Simulation summary

Within r2SCAN, Sn3Ge8Si (P3m1) is found to have a lattice constant a of 4.149 Å and a lattice constant c of 20.55 Å.

Within r2SCAN, cubic CaAu2In intermetallic (Fm-3m) is found to have a lattice constant a of 6.981 Å.

The Zr(Ti) defect in tetragonal TiWNiCu intermetallic (P4mm) (dopant: Zr, 25%) was studied in PBEsol, where its lattice constant a equals 2.673 Å, its lattice constant c equals 7.570 Å, its mean distance from the doped site to its 12 nearest neighbours equals 2.714 Å and its change in volume per atom equals 2.332 %.

Within r2SCAN, TiNbNi2Zn2 (P-3m1) is found to have a lattice constant a of 4.253 Å, a lattice constant c of 5.117 Å, a density of 8.057 g/cm³, a mean distance to the nearest neighbour of 2.490 Å and a shortest distance between two atoms of 2.456 Å.

The S(P) defect (3-fold site) in monoclinic cesium cadmium indium phosphide CsCdInP2 (C2/m) (1 out of 12) was studied in r2SCAN, where its lattice constant a equals 13.97 Å, its lattice constant b equals 4.460 Å, its lattice constant c equals 10.18 Å, its mean distance from the doped site to its 3 nearest neighbours equals 2.689 Å and its change in volume per atom equals 0.937 %.

Within rev-vdW-DF2, monoclinic Sb2STe2 (Cm) is found to have a lattice constant a of 7.240 Å, a lattice constant b of 4.178 Å and a lattice constant c of 19.67 Å.

Within r2SCAN, orthorhombic ZnAg4 intermetallic (Immm) (remark: doubtful: the k-mesh, or the interpolation on it, may be too coarse) is found to have a lattice constant a of 2.883 Å, a lattice constant b of 3.991 Å and a lattice constant c of 14.47 Å.

The Cd(Ga) defect (site 1 of 5) in trigonal Ga5AlN5As (P3m1) (1 out of 20) was studied in r2SCAN, where its lattice constant a equals 3.298 Å, its lattice constant c equals 16.53 Å, its mean distance from the doped site to its 4 nearest neighbours equals 2.195 Å and its change in volume per atom equals 1.114 %.